Simulation summary

Q: What does RPBE//rev-vdW-DF2 give for the loss of one O atom from adsorbed MoO(C6H6) to the Mo(110) surface, leaving Mo(C6H6)* and O* (remark: this method puts whole depositions too far uphill)?
A: The ΔE of reaction with adsorbates at infinite separation is -0.26 eV.

Task: estimate the optB88-vdW//r2SCAN+rVV10 result for the reaction Ru(tmm)(CO)3 → Ru(tmm)(CO)2* + CO* (Ru(tmm)(CO)3 = tricarbonyl(trimethylenemethane)ruthenium) at a full inhibitor layer of (dimethylamino)trimethylsilane (bound by SiMe3(NMe2) → SiC5H14N* + ½ H2; 1.9 per nm²), less one molecule per cell, on bare Ru(0001) (1.57 nm² cell) (remark: not checked against measurements).
Answer: ΔE_rxn (separated reactants → adsorbed products) -2.99 eV